{"formula": "CuV4O11", "sg": "Cm", "xc": "r2SCAN+U+rVV10", "energy of formation [eV/atom]": -2.08}
{"formula": "VB", "sg": "Pnma", "xc": "r2SCAN", "net moment [μB/atom]": 0.00}
{"formula": "rhombohedral Li3AgZn(0001) surface", "sg": "R3m", "xc": "r2SCAN", "adsorption energy of whole NH3 in r2SCAN [eV]": -0.71}
{"formula": "C49 TiSi2", "sg": "Cmcm", "case": "(130) surface", "xc": "r2SCAN", "surface energy [J/m2]": 1.73}